Computed values

| compound | space group | system | functional | remark | result |
|---|---|---|---|---|---|
| Al-terminated Al3Ti(110) surface with one Al atom at 5.4 Å depth replaced by As | - | - | r2SCAN+rVV10 on rescaled rev-vdW-DF2 geometries | the same calculation in rev-vdW-DF2 missed its lab check on pure metals | substitution energy E_sub with AsH3 gas minus 3/2 H2 as the As reservoir and solid Al as the Al reservoir -0.84 eV |
| CH3CHCH(ads) → CH3CCH(ads) + H(ads) on the Mo(111) surface | - | - | rev-vdW-DF2 | this method missed its lab check | activation barrier relative to the adsorbed reactant 0.38 eV |
| clean (001) face of TiSi2 in the C54 structure | - | C atom (bonded to O and Co, and to 2 Si and Ti of the surface) of intact adsorbed CoCp(CO)2, surface coverage 0.64 nm⁻² | r2SCAN+rVV10 | the thin slab distorts; the surface is metastable, as it has a lower form; at best metastable, as a reacted form is lower; a bond of the surface opens | C–O bond length 1.49 Å; C–Co bond length 1.96 Å; shortest adsorbate–surface C–Si distance 1.88 Å; d_max(C–Si_surf) 2.07 Å; C(adsorbate)-Ti(surface) bond distance 2.12 Å; height along the surface normal, measured from the adsorbate-free slab's topmost heavy atom 0.9 Å |
| low-density amorphous SiO2 | - | one H2 molecule, TS geometry at one supercell's bottleneck, centred 3.24 Å from the nearest atom of the empty host, with a closest H–O contact of 2.95 Å | r2SCAN+rVV10 | the glass is a bond-switching model; the top is approximate, as no saddle converged | highest harmonic frequency of the guest (host atoms fixed) 4380 cm^-1; 2nd highest harmonic frequency from the guest-only partial Hessian 140 cm^-1 |
| clean Ru(0001) surface | - | C atom (in C2H5Ga; bonded to 3 H and C) of reacted GaEt3 (split into C2H5Ga (on Ru) and 2 × C2H5 (on Ru)), surface coverage 0.99 nm⁻² | r2SCAN ΔSCF on r2SCAN+rVV10 geometries | its lab check passed, but had no case like this; other products may be lower; the hole is probably overscreened in this small cell; a charge-transfer final state, so the main line may lie higher | C 1s core-electron binding energy (CEBE) from EF on a scale anchored to one measured line 284.73 eV |
| Co4SnSb12 | Im-3 | r2SCAN structure | r2SCAN + Boltzmann transport with a constant mean free path | not checked against measurements | transverse ordinary magnetoresistance Δρ/ρ0 (three-axis mean, B × mean free path = 100 T·nm) 3.9 %; transverse ordinary magnetoresistance Δρ/ρ0 (three-axis mean, B × mean free path = 1000 T·nm) 71 %; longitudinal orbital magnetoresistance Δρ/ρ at Bℓ = 100 T nm, averaged over three axes 1.9 %; longitudinal orbital magnetoresistance Δρ/ρ at Bℓ = 1000 T nm, averaged over three axes 20 % |
| zinc-blende aluminium phosphide | - | Na_Al, q = -2, no scattering by free electrons or holes | PBEsol (partly with r2SCAN force constants) + T-matrix and Boltzmann transport | the same calculation in r2SCAN missed its lab check on dopants that give free carriers; the defect's scattering is probably a little low | defect density required to reduce the lattice thermal conductivity by 10% at 300 K 3.2e+18 cm⁻³; defect density required to reduce the lattice thermal conductivity by 50% at 300 K 7.8e+19 cm⁻³ |
| thermal ALD of RuSi using RuF5 followed by SiH2Cl2 on Ru/Si-terminated CsCl-type RuSi(110) | - | doses: 10 Pa for 2 s then 100 Pa for 10 s, with 5 s purges | a mean-field microkinetic model on rev-vdW-DF2 (worse than guessing on published processes) | this model missed its lab check; some by-products' volatility is assumed; saturation is unsure, as dense layers rebuild the surface; rests on which adsorbates are assumed to crowd each other; by-products leave only because the model's crowding weakens their binding; a dose's limit may be the assumed depth at some temperatures; near this end, the outcome rests on a by-product's vapour pressure, which is very unsure | lowest deposition temperature within the ALD window, scanned from 50 to 400 °C 125 °C |